compound	symmetry	case	method	remark	result
tetragonal SrCuPtGe2	I-4m2, tetragonal	(100) surface plane, d_slab = 8.6 Å	HSE	-	density of states N(E) averaged over approximately EF ± 0.2 eV 0.350 states/eV per atom
triclinic Pt2Cu13	P-1, triclinic	(010) surface plane, d_slab = 10.7 Å	HSE	-	density of states N(E) averaged over approximately EF ± 0.2 eV 0.270 states/eV per atom
tetragonal FePt4Zn	P4/mmm, tetragonal	(110) surface plane, d_slab = 5.8 Å	HSE03	-	density of states N(E) averaged over approximately EF ± 0.2 eV 0.467 states/eV per atom; spin polarization around the Fermi energy -20.58 %; largest local spin magnetic moment μ_spin 3.760 Bohr magnetons
orthorhombic YPt4Ge	Pmma, orthorhombic	(001) surface plane, d_slab = 6.8 Å	HISS	doubtful	density of states N(E) averaged over approximately EF ± 0.2 eV 0.327 states/eV per atom